Simulation summary

We ran GLLB-SC on ordered W0.5Mo0.5S0.5Te1.25Se0.25 (space group Cm) (biaxially strained by +3% in the (001) plane) and found that its theoretical smallest direct gap is 1.213 eV.
We ran GGA-PBEsol on ordered La4AlSbSe0.5S1.5 (space group C2/m) and found that its formation energy is -1.37 eV/atom.
When Ba1 Fe1 Ge1 O6 (space group P312) is calculated with GGA-PBEsol, the volume is 13.5 Å³/atom.
When ordered W0.25Mo0.75S1.5Se0.5 (space group Imm2) (external pressure of 2 GPa) is calculated with optB88-vdW, the hole mass (harmonic mean over directions) is 0.714 m_e.
We ran LDA on O (space group P42/mnm) and found that its largest spin moment on one atom is 0.622 μB.
We ran r²SCAN on Ti6CoGa2 (space group P-62m) and found that its lattice constant a is 7.296 Å, its lattice constant c is 3.085 Å, its density is 5.670 g/cm³ and its mean distance to the nearest neighbour is 2.575 Å.
When Ge2Si3 (space group Imma) (+2% biaxial strain in the (010) plane) is calculated with GGA-PBEsol (remark: doubtful: the gap is so narrow that the bands may be inverted), the hole mass (harmonic mean over directions) is 0.140 m_e.
We ran LDA on Pb1 Se2 Te1 Zn2 (space group Immm) and found that its theoretical band gap is 0.00 eV.
We ran GGA-PBEsol on Ca1 Ge1 O8 Te2 (space group R-3m) and found that its volume is 14.1 Å³/atom.
We ran vdW-DF2 on ordered Cd0.2Hg0.8Te (space group I-4) and found that its formation energy is -0.06 eV/atom.
We ran r²SCAN on Au6 Ti1 Y1 (space group P1) (P1-type order, 50% pairs of dissimilar atoms) and found that its volume is 18.4 Å³/atom.
We ran HSE on Be1 Cd6 S3 Te4 (space group R3m) and found that its theoretical band gap is 0.95 eV.
When RbSeO2F (space group P21/m) is calculated with SevenNet-0 (machine-learned potential), the lowest optical phonon at the zone centre (negative if imaginary) is 33.41 cm⁻¹.
When ordered YSc1.5Ga0.5N3 (space group Pm) is calculated with HSE, the formation energy is -1.62 eV/atom.
We ran vdW-DF-cx on Rb1 Sn1 Te2 (space group I4/mcm) and found that its formation energy is -0.66 eV/atom.
When CuAg3Mo2Te8 (space group F222) (+2% biaxial strain in the (010) plane) is calculated with LDA (remark: doubtful: the gap is so narrow that the bands may be crossed or inverted), the theoretical smallest direct gap is 0.196 eV.
When Ru2Ir9Co (space group P4/mmm) (-1.2% biaxial strain in the (001) plane) is calculated with GGA-PBEsol, the lattice constant a is 3.749 Å, the lattice constant c is 11.49 Å, the density is 20.47 g/cm³, the mean distance to the nearest neighbour is 2.651 Å, the shortest distance from Co to its first shell of neighbours is 2.651 Å and the longest distance from Co to its first shell of neighbours is 2.663 Å.
We ran LDA on C1 Te2 (space group Cmce) (external pressure of 4 GPa) and found that its volume is 21.4 Å³/atom.
We ran GGA-PBEsol on ordered Ba0.5Sr0.5PtSn3 (space group Amm2) and found that its formation energy is -0.69 eV/atom.
When ZnInPTe (space group R3m) is calculated with LDA, the electron effective mass is 0.06 m_e.
When ordered Mg0.5Cd0.5Se0.25Te0.75 (space group Amm2) is calculated with GGA-PBEsol, the median energy of the optical transitions is 4.565 eV.
When Al5 Ni1 (space group P-3m1) is calculated with r²SCAN, the density of states within about 0.2 eV of the Fermi level is 0.368 states/eV per atom, the shear modulus (Hill average) is 44.78 GPa, the Young's modulus (Hill average) is 117.9 GPa, the elastic constant C11 is 164.3 GPa, the elastic constant C12 is 83.47 GPa and the elastic constant C13 is 68.57 GPa.
We ran GGA-PBEsol on Nb7 Ti1 (space group I4/mmm) and found that its volume is 17.4 Å³/atom.
We ran MS0 on Al4 Ga1 La2 Si1 (space group Amm2) and found that its volume is 21.3 Å³/atom.